DFT results

r2SCAN on r2SCAN+rVV10 geometries predicts that a surface Ru atom (bonded to 2 H and 9 Ru; level with the adsorbate-free surface's top heavy atom) beside reacted CF (turned into CHF (with H from the slab, on Ru)) on Ru(0001) surface with a monolayer of hydrogen adsorbed at fcc hollow sites (coverage 0.99 per nm²) (remark: other products may be lower) has a Bader charge of Ru (ground state) of 0.23 e and a Bader charge of Ru (with the core hole, counting its charge) of -0.09 e.